r2SCAN+rVV10 predicts that Na2ScCl5 in #63 has a volume of 27.2 Å³ per atom.